First-principles data

the reaction O3* → O2* + O* on Ir(111) precovered with 5.8 O per nm², 1.03 nm² cell by rev-vdW-DF2 (remark: not checked against measurements; an adsorbed state may be short-lived; it may split as it lands) -> ΔE_r (each adsorbed species calculated separately) -1.77 eV
the reaction H2* → 2 H* on Ni/Si-terminated NiSi(111) precovered with 5.2 H per nm², 1.16 nm² cell by optB88-vdW//rev-vdW-DF2 (remark: not checked against measurements; the layer rearranges into a higher form than its reference, and a lower one may exist; the search may have missed a lower arrangement of the layer) -> ΔE_r (each adsorbed species calculated separately) 0.02 eV
reaction TiCpCl* → TiCl* + (Cp)* on N/Ti-terminated TiN(100) by r2SCAN+rVV10//rev-vdW-DF2 (remark: this method puts whole depositions too far uphill) -> ΔE_r (each adsorbed species calculated separately) 1.87 eV
dissociation of adsorbed AlH3I into AlH2I* and H* on Al-terminated Al3Ti(110) by rev-vdW-DF2 (remark: this method puts whole depositions too far uphill) -> ΔE_r (each adsorbed species calculated separately) -0.10 eV
elementary step SiH2F* → SiHF* + H* on the Si-terminated (011) surface of PtSi (axes b < a < c) by r2SCAN+rVV10//rev-vdW-DF2 (remark: not checked against measurements) -> ΔE_r (each adsorbed species calculated separately) -0.41 eV
adsorbate-free Si(001)-(2×1) strained biaxially by +3.0% in the surface plane, reaction Ge (adatom) + Si (top layer) → Ge (top layer) + Si (adatom) (an adatom's exchange into the top layer), 2.51 nm² surface cell by RPBE//r2SCAN+rVV10 (remark: not checked against measurements; a bare dimer is flat rather than buckled in some state; on this stretched face a flat dimer may be lower) -> reaction energy into the product at the optimal site identified 0.24 eV
a-SiCN:H with 39 at.% H (modeled as Si36N22C28H54), reaction Si-CH3 + H2S → Si-SH + CH4 of one molecule with one Si-CH3 bond, local environment of one typical 1.85 Å bond: 1 H, 2 N and 1 C around the attacked Si, 3 H and 1 Si around the departing C, with angles of 110°, 111° and 111° to the bond at the latter by r2SCAN+rVV10 (remark: this method missed its lab check on reaction energies; the glass is a bond-switching model) -> ΔE_rxn (vs. free molecule + empty glass, by-product removed to the gas phase, negative = favourable) -0.85 eV
the reaction I2* → 2 I* on Si-terminated IrSi(011) (axes b < a < c) by rev-vdW-DF2 (remark: not checked against measurements) -> ΔE_r (each adsorbed species calculated separately) -1.74 eV
amorphous InGaZnO4 with 6.9 OH per nm², reaction O-H* + HfCl4 → O-HfCl3* + HCl (first ligand exchange), 1.16 nm² cell by rev-vdW-DF2//r2SCAN+rVV10 (remark: not checked against measurements; one patch of a glass that a learned potential made) -> reaction energy from separated reactants to separated products -1.12 eV, product-complex energy relative to the separated reactants (products adsorbed, not yet desorbed) -1.53 eV, desorption energy of the gas-phase product 0.42 eV
dissociation of adsorbed SiCl2OH into adsorbed SiCl2 and OH on the Si-terminated (112) surface of tetragonal MoSi2 by rev-vdW-DF2 (remark: not checked against measurements) -> ΔE_r (each adsorbed species calculated separately) -0.13 eV
reaction WO(OH)* + H* → WO* + H2O* on Si-terminated tetragonal WSi2(112) by optB88-vdW//rev-vdW-DF2 (remark: this method puts whole depositions too far uphill) -> ΔE_r (each adsorbed species calculated separately) 1.36 eV
scission of surface-bound CHCHCHCCHCH into surface-bound CHCHCHC and C2H2 on Ru(10-11) by optB88-vdW//rev-vdW-DF2 (remark: not checked against measurements) -> ΔE_r (each adsorbed species calculated separately) -0.50 eV